Simulation summary

| Crystal | Symmetry | Case | Theory | Electronic DOS in a window of about ±0.2 eV centered on the Fermi energy [states/eV per atom] |
|---|---|---|---|---|
| Ti5Sb | Cmmm | (010) surface, 6.5 Å film | DFT (LDA) | 2.192 |
| (110)-oriented Nb$_3$W$_4$Mo surface | No. 99 | 4.5 Å thick film | DFT-PBEsol | 1.308 |